Simulation summary

Sb3Te2(11-20) surface in R-3m, #166 (10.5 Å film) was studied in vdW-DF-C09, where its D(E) averaged from about 0.2 eV below to about 0.2 eV above EF equals 0.430 states/eV per atom.
Within HISS, W5As4(110) surface in I4/m, #87 (20.3 Å film) is found to have a D(E) averaged from about 0.2 eV below to about 0.2 eV above EF of 0.303 states/eV per atom.
Within N12, Hf5Ru6Sn(001) surface in Immm, #71 (13.6 Å film) is found to have a D(E) averaged from about 0.2 eV below to about 0.2 eV above EF of 0.539 states/eV per atom.
Within HSE06, Mg3TiRh4(11-20) surface in R-3m, #166 (4.3 Å film) is found to have a D(E) averaged from about 0.2 eV below to about 0.2 eV above EF of 0.388 states/eV per atom.